Simulation summary

At the PBE level, rhombohedral magnesium metastannate (MgSnO3) (space group R-3) (ordered R-3 structure with 38% unlike-atom pairs) (remark: doubtful: it includes the strain energy of another functional's geometry) shows a relative energy taking the R-3 atomic ordering with 25% unlike-species pairs as zero of 56.35 meV per atom.